At the rev-vdW-DF2 level, the reaction Al(C2H5)3* → Al(C2H5)2* + C2H5* on Al/Ir-terminated IrAl(110) precovered with 3.9 C2H5 per nm² (A = 1.02 nm²) (remark: this method missed its lab check on clean surfaces' barriers) shows a transition-state energy relative to the gas-phase reactant of -0.86 eV.

At the r2SCAN with semicore states level, a Zn atom (bonded to 4 O at 1.88 to 2.03 Å) in amorphous indium gallium zinc oxide with an atomic ratio of In:Ga:Zn = 2:3:1 (no defects, quench #7) (remark: such values missed their lab check; a learned potential made the glass) shows a C_Q(⁶⁷Zn) of -21.6 MHz.

According to r²SCAN, an unbroken Si-N bond near the Si4O5N2-on-Si(001) interface (0.9 Å into the Si from interface 1, total charge 0, reaction: Si-N + H2O → Si-OH + H-N) (remark: one path at one site in one model; an end point may not be fully relaxed; only H's modes are counted, with one too many at the saddle; not checked against measurements) has a forward-barrier shift from zero-point motion with hydrogen of -0.014 eV, a ZPE correction to Ea,fwd with D in place of H of -0.010 eV, a zero-point energy correction to the reverse barrier for hydrogen of -0.011 eV, a ΔZPE‡_rev (D) of -0.008 eV, a ZPE correction to the reaction energy (H) of -0.004 eV and a zero-point energy correction to the reaction energy, with deuterium of -0.003 eV.

According to r2SCAN ΔSCF on r2SCAN+rVV10 geometries, a surface S atom (bonded to H and Zn, and to Al of the adsorbate; donating an H bond to S; level with the adsorbate-free surface's top heavy atom; one of 2 alike) beside the adsorbed product of the step S-H* + AlMe3 → S-AlMe2* + CH4 on cubic (zinc-blende) ZnS(110) with a 1:1 H2S:top-layer Zn ratio, one third of the H2S split to SH + H (adsorbed at a surface density of 0.82 × 10¹⁴ per cm²) (remark: its lab check passed, but had no case like this; the surface is metastable, as it has a lower form; the product may have lower forms) has a binding energy Eb of the sulfur 2p3/2 level with respect to the vacuum level of the surface without adsorbates (calibrated to one measured line) of 167.20 eV, a S 2p3/2 chemical shift referenced to the substrate's own S 2p3/2 line of 0.83 eV, a S 2p3/2 XPS shift due to initial-state effects, measured from the substrate's own peak of 0.09 eV and a final-state contribution to the S 2p3/2 core-level shift relative to the substrate peak of 0.74 eV.

At the DD-PBE0 on HSE06 geometries level, Hf-site Nb complexed with Hf-site Ba (Nb_Hf–Ba_Hf) in m-HfO2 (charge -2, spin 1/2, about C1 symmetry, nucleus: Hf with 7 O at 2.05 to 2.23 Å, 3.37 Å from the atom with the most spin) shows an integrated spin magnetization in the atom's Voronoi volume of 0.005 electrons.

At the r²SCAN level, C migration by the vacancy mechanism in Si2N2O (Cmc21) (path: the lowest for long-range travel along one line, on N's site, paired with a vacancy of N, charge 0) (remark: a rival form or path lies close; not checked against measurements) shows a lowest eigenvalue of the saddle-point elastic dipole tensor relative to the orientation-averaged ground state (positive for lattice expansion) of -4.1 eV, a middle principal value of the elastic dipole difference between the transition state and the orientational average of the ground state, positive for expansion of 8.9 eV and a max. principal value of the migration dipole tensor, transition state minus orientational average of the ground state (> 0 for expansion) of 12.0 eV.

According to LAK on r2SCAN geometries, a Zn atom (bonded to 4 O; 3.47 Å from the defect) at an O vacancy with one H 4.3 Å away (charge +1; as H on metal; the missing O was bonded to 3 Ga and 1 Zn; the metals nearest to the vacant site are Ga at 2.1 Å, Zn at 2.2 Å, Ga at 2.4 Å, Ga at 2.5 Å and Ga at 3.1 Å) in amorphous InGaZnO4 of low density (5.53 g/cm³) (remark: such values missed their lab check; a learned potential made the glass; the structure isn't a minimum in HSE06; the sign means little, as η is near 1) has a C_Q(⁶⁷Zn) of -18.9 MHz.

According to r²SCAN, an O atom (bonded to 1 In and 3 Zn; 3.18 Å from the defect) at an O vacancy (charge 0; the missing O was bonded to 2 In and 1 Zn; nearest metals Zn at 1.7 Å, In at 2.1 Å, In at 2.5 Å, Zn at 2.7 Å and In at 3.0 Å) in amorphous indium zinc oxide with an atomic In:Zn ratio of 5:1 (remark: such values missed their lab check; a learned potential made the glass; it may ionize in a larger cell) has a C_Q (e²qQ/h) of ¹⁷O of 1.15 MHz and a quadrupole asymmetry parameter η of 0.84.

At the ωB97M-V//ωB97X-D3(BJ) level, the gas-phase ion-pair formation e⁻ + Fe(CO)3(py) → Fe(CO)2(py)⁻ + CO⁺ + e⁻ (py: pyridine) (remark: not checked against measurements; a ground state's spin is unsure; spin-contaminated) shows a 0 K thermochemical limit for the reaction of 14.60 eV.

According to HSE06 ΔSCF on r2SCAN+rVV10 geometries, a Cl atom (in CH3AlCl; bonded to Al) of reacted AlMe2Cl (split into CH3AlCl (on O) and C2H6 (with CH3 from the slab, with no bond to the surface)) on (101)-oriented α-cristobalite SiO2 with 4.9 × 10¹⁴ surface OCH3 groups/cm² (adsorbed at a surface density of 0.61 × 10¹⁴ per cm²) (remark: its lab check passed, but had no case like this; other products may be lower) has a binding energy Eb of the chlorine 2p3/2 level with respect to the vacuum level of the surface without adsorbates (calibrated to one measured line) of 203.28 eV.

According to r²SCAN, the Σ5 (310)[001] symmetric tilt grain boundary of face-centred cubic copper (pulled perpendicular to the grain boundary at 0 K, cross-sectional lattice fixed, 40 sites, minimum width 3.6 Å, boundaries spaced 12 Å, plane waves to 520 eV, strain counted from the clean bicrystal) has a most-stretched Cu–Cu bond length at 0% strain of 2.89 Å and a r_void (largest void, to the closest nucleus) at 0% applied strain of 2.0 Å.

At the r2SCAN on HSE06 geometries level, Si-site Cu (Cu_Si) in 3C-SiC (F-43m, #216) (3C polytype, charge +1, spin 1, about C3v symmetry, nucleus: Si with 4 C at 1.87 to 1.89 Å, 3.11 Å from the atom with the most spin, mean of 6 alike) (remark: the isotropic part lacks core polarization) shows a ²⁹Si isotropic hf coupling (Axx + Ayy + Azz)/3 of 6.07 MHz and a ²⁹Si anisotropic HFCC A_aniso (A∥ = A_iso + 2A_aniso) of -0.73 MHz.

At the LAK with a full core hole on r2SCAN geometries level, an O atom (neighbours Zn at 1.87 Å (which has 4 O), Zn at 1.99 Å (4 O), Zn at 2.00 Å (4 O), Zn at 2.28 Å (5 O)) in amorphous gallium zinc oxide with an atomic Ga:Zn ratio of 1:1 (melt-quench model no. 4, without defects, 1 eV smearing, energy calibration from the experimental ZnO peak position) (remark: such values missed their lab check; a learned potential made the glass) shows an O K-edge absorption threshold (taken at a cross-section of 0.25 Mb) of 531.59 eV, a normalized first moment of the O K-edge XAS spectrum over 528–548 eV of 538.17 eV, an O K-edge NEXAFS peak position (1st of 2) of 533.6 eV and an O K-edge XAS peak position (peak 2 of 2) of 535.8 eV.

At the harmonic transition-state theory on RPBE//rev-vdW-DF2 level, the reaction Ir(MeCp)(chd)* + O* → Ir(cyclo[CH2CHCHCHCHCH])(MeCp)* + OH* on Ir(100) (chd: 1,3-cyclohexadiene) (remark: a bond is so stretched that an adsorbate may be little more than its pieces; an adsorbate's ring lies on the surface, and has nearly left its metal; DFT didn't follow the whole path) shows a common logarithm of the rate constant of the back reaction in s⁻¹ per site, at 300 °C and unit coverages of -1.1.

According to HSE, La-site Cr (Cr_La) in A-La2O3 (charge -2, spin 5/2, about C1 symmetry, nucleus: La with 7 O at 2.35 to 2.95 Å, 3.37 Å from the atom with the most spin, mean of 2 alike) (remark: hardly checked against measurements for such a metal; this charge is never the stable one; the ground state is unsure; the isotropic part lacks core polarization) has a ¹³⁹La A-tensor principal component (smallest in magnitude) of 1.23 MHz, a principal ¹³⁹La hyperfine coupling of second-largest magnitude of 1.38 MHz and a principal ¹³⁹La hyperfine coupling of largest magnitude of 3.50 MHz.

At the PBE0-D3(BJ) on r2SCAN+rVV10 geometries level, one N2 molecule in amorphous phase of Al3O3N (remark: not checked against measurements; a learned potential made the glass; for the intact gas, which may also react with the glass; in some cells the gas is partly an ion, which semilocal DFT favours, or one of the path's saddles is unconfirmed, so the barrier may be too low, or a lower path may be missing) shows a gas permeation barrier, taken as the maximum insertion energy along the easiest path through the glass with respect to the free gas (median of 5 supercells) of 5.03 eV and an overall diffusion barrier along the optimal minimum-energy path (MEP) through the glass, referenced to the lowest-energy site (5-cell median) of 3.11 eV.

At the r2SCAN molecular dynamics level, the recoil ejection of Si from the surface of Si(111) surface with every top-layer atom capped by a single F (θ = 0° kick along the outward normal to Si, 13.01 eV, anchored by 4 Si-Si bonds, 2.36 Å below the highest atom, 1.15 nm² cell, 0 K, single trajectory) shows a force pulling the Si atom back toward the surface at 5.8 fs of 3.57 eV/Å, a force pulling the Si atom back toward the surface at 12.03 fs of 3.61 eV/Å, a force pulling the Si atom back toward the surface at 17.71 fs of 4.39 eV/Å, a force pulling the Si atom back toward the surface at 25.49 fs of 2.38 eV/Å, a force pulling the Si atom back toward the surface at 34.48 fs of 1.99 eV/Å and a force pulling the Si atom back toward the surface at 42.85 fs of 2.24 eV/Å.

According to r2SCAN ΔSCF on r2SCAN+rVV10 geometries, a surface Zn atom (bonded to 3 O, and to O of the adsorbate; 0.1 Å above the adsorbate-free surface's top heavy atom) beside the adsorbed product of the step MeOH → OMe* + H* (MeOH dissociates at a bond to H) on bare (10-10) facet of hexagonal wurtzite ZnO (adsorbed at a surface density of 0.75 × 10¹⁴ per cm²) (remark: the product may have lower forms) has a Zn 2p3/2 chemical shift referenced to the substrate's own Zn 2p3/2 line of 0.09 eV, a Zn 2p3/2 XPS shift due to initial-state effects, measured from the substrate's own peak of -0.12 eV and a final-state contribution to the Zn 2p3/2 core-level shift relative to the substrate peak of 0.21 eV.

At the r2SCAN with semicore states level, an In atom (bonded to 6 O at 2.09 to 2.28 Å) in amorphous indium gallium zinc oxide with an atomic ratio of In:Ga:Zn = 3:2:1 (no defects, quench #8) (remark: such values missed their lab check, which had only other elements; a learned potential made the glass) shows a ¹¹⁵In quadrupole coupling C_Q (eQV_zz/h) of -203 MHz.

At the r²SCAN level, V_Si near the Al2O3/Si(001) interface (4-fold Si-coordinated site in Si, 4.6 Å away from interface 1, where the upper Si(001) face meets Al2O3) (remark: one site in one model; a nearby site is lower; a lower state of another sort isn't counted; includes a wider rearrangement of the stack; not converged with the cell's size; the same calculation in HSE06 missed its lab check) shows a disproportionation energy U_eff for 2 D^q → D^(q+1) + D^(q−1), q = +1 of 0.20 eV and a disproportionation energy U_eff for 2 D^q → D^(q+1) + D^(q−1), q = 0 of 0.87 eV.

At the LC-ωPBE-D3(BJ)/SMD//B3LYP-D4 level, aqueous Si-Si bond oxidation with H2O2 as the oxidant in the Si(OH)3-Si(SiH3)(GeH3)2 cluster used to model SiGe (with 3 extra water molecules treated explicitly, 1 mol L⁻¹ etchant, oxidation via a multistep mechanism) (remark: this method missed its lab check; the change with temperature is unreliable) shows a log10 of the Eyring rate constant per bond (s⁻¹) at 80 °C and 1 M etchant of -6.2.

According to RPBE, a single W atom adsorbed on a pseudomorphic Re bilayer on Ru(0001) (remark: the same calculation in r2SCAN+rVV10 missed its lab check on metal adatoms; the added element's arrangement is assumed) has an energy change on adsorbing an isolated atom on the surface (negative if bound) of -5.834 eV.

At the r2SCAN ΔSCF on r2SCAN+rVV10 geometries level, a surface N atom (bonded to 3 Ga, and to W of the adsorbate; 0.2 Å above the adsorbate-free surface's top heavy atom) beside the adsorbed product of the step WF6 → WF5* + F* on bare, unpassivated (10-10) GaN (adsorbed at a surface density of 1.01 × 10¹⁴ per cm²) (remark: its lab check passed, but had no case like this; the product may have lower forms) shows a binding energy Eb of the nitrogen 1s level with respect to the vacuum level of the surface without adsorbates (calibrated to one measured line) of 402.81 eV, a N 1s chemical shift referenced to the substrate's own N 1s line of 1.02 eV, a N 1s XPS shift due to initial-state effects, measured from the substrate's own peak of 0.90 eV and a final-state contribution to the N 1s core-level shift relative to the substrate peak of 0.12 eV.

At the rev-vdW-DF2 level, the band of the B-Cl stretch of Cl bonded to B and Mo (mixed with the symmetric Mo-B stretch of B bonded to two Cl and three Mo; one mode per cell) at the reacting site after the step BCl3 → BCl2* + Cl* on clean Mo(110) surface (simulation cell of 1.1 nm²) (remark: such values missed their lab check in r2SCAN+rVV10; the product may have lower forms) shows a harmonic vibrational wavenumber ν̃ of 637 cm⁻¹.